δ-CuTi by vdW-DF-cx → bulk elastic modulus 135 GPa
Hf2Zr6SiCN4 (C2) by PET-MAD-S 1.6 (machine-learned potential) → bulk elastic modulus 173 GPa
monoclinic ZnAg2Sr2 (C2/m, No. 12) by HSE06 → bulk elastic modulus 32 GPa
hexagonal Sn3Rh2IrSc3 (P-62m, No. 189) by PET-OMAD-S (machine-learned potential) → bulk elastic modulus 126 GPa
RuPt7Al8 (Pm-3m) by PET-OMat-S (machine-learned potential) → bulk elastic modulus 187 GPa
tetragonal Ni2FeMgC (P4/mmm, No. 123) by SevenNet-l3i5 (machine-learned potential) → bulk elastic modulus 149 GPa
tetragonal AlZnCa4 (P4/mmm, No. 123) by PBEsol → bulk elastic modulus 27 GPa
rhombohedral Cu3Co4 (R-3m, No. 166) by MEAM (force field) → bulk elastic modulus 184 GPa
monoclinic Pb3SnAu2Sr3 (Cm, No. 8) by r2SCAN → bulk elastic modulus 41 GPa
hexagonal WGe2 (P6222, No. 180) by r2SCAN → bulk elastic modulus 189 GPa
tetragonal CdMgBa2 (P4/mmm, No. 123) by r2SCAN → bulk elastic modulus 19 GPa
Co2AlSi (P4/mmm) by PET-OMat-S (machine-learned potential) → bulk elastic modulus 190 GPa
orthorhombic WMoTi2Ge4Si4 (C222, No. 21) by HSE06 → bulk elastic modulus 162 GPa
orthorhombic GaNi4Fe2Mn (Amm2, No. 38) by PET-OMat-S (machine-learned potential) → bulk elastic modulus 98 GPa
cubic Rb3TeF (Pm-3m, No. 221) by B3PW91 → bulk elastic modulus 18 GPa
monoclinic LaHO2 (P21/m, No. 11) by MACE-MPA-0+D3(BJ) (machine-learned potential) → bulk elastic modulus 87 GPa
ilmenite SnCdO3 (R-3, No. 148) by SevenNet-0 (machine-learned potential) → bulk elastic modulus 133 GPa [measured: SnCdO3 (phase not stated): bulk modulus 185 GPa]
SrPb2Sn3Se9 (C2) by MACE-MPA-0 (machine-learned potential) (remark: doubtful: it relaxed to a cell whose proportions differ from the given one's by over 8%) → bulk elastic modulus 19 GPa
rhombohedral Zr2NaAsTe2 (R-3m, No. 166) by PET-OMat-S (machine-learned potential) → bulk elastic modulus 54 GPa
hexagonal InPdPtLa (P-6m2, No. 187) by PET-MAD-S 1.6 (machine-learned potential) → bulk elastic modulus 86 GPa
Ag12AlGa5 (P-62m) by PET-OMat-S (machine-learned potential) → bulk elastic modulus 83 GPa
TiWNiCu (P4mm) by HSE06 (remark: doubtful) → bulk elastic modulus 186 GPa
cubic Ca4PoTe3 (Pm-3m, No. 221) by PBEsol → bulk elastic modulus 39 GPa
Sc3GaO (Pmmm) by PBEsol → bulk elastic modulus 99 GPa
orthorhombic Pd3Fr2Te4 (Fmmm, No. 69) by PBEsol → bulk elastic modulus 17 GPa
Ag4Al3GaTe8 (P1) by PET-OMat-S (machine-learned potential) → bulk elastic modulus 33 GPa
monoclinic MgBrAt (C2/m, No. 12) by rVV10 → bulk elastic modulus 20 GPa
orthorhombic FeMnB2 (Amm2, No. 38) by PET-OMat-S (machine-learned potential) → bulk elastic modulus 232 GPa
orthorhombic AlPt2Sc3 (Immm, No. 71) by PBEsol → bulk elastic modulus 117 GPa
orthorhombic Ga2InAsSb2 (Imm2, No. 44) by PBEsol → bulk elastic modulus 53 GPa
hexagonal Bi2TiZr6 (P-62m, No. 189) by HSE06 → bulk elastic modulus 100 GPa
tetragonal Ga2Al4FeY2 (I4/mmm, No. 139) by r2SCAN (remark: doubtful) → bulk elastic modulus 87 GPa